{"compound": "Sc3Ru2PdIn3", "space_group": "P-62m", "method": "DFT (r2SCAN)", "scandium 3d occupation number per atom": 1.7, "Sc 3d-band center vs. EF (occupied states) [eV]": -1.80, "ruthenium 4d occupation number per atom": 7.6, "Ru 4d-band center vs. EF (occupied states) [eV]": -1.72, "palladium 4d occupation number per atom": 9.3, "Pd 4d-band center vs. EF (occupied states) [eV]": -3.51}
{"compound": "NbFe4B2", "space_group": "Cmmm", "method": "DFT (r2SCAN)", "niobium 4d occupation number per atom": 4.1, "Nb 4d-band center vs. EF (occupied states) [eV]": -3.31, "iron 3d occupation number per atom": 6.7, "Fe 3d-band center vs. EF (occupied states) [eV]": -2.79, "boron 2p occupation number per atom": 2.7, "B 2p-band center vs. EF (occupied states) [eV]": -4.38}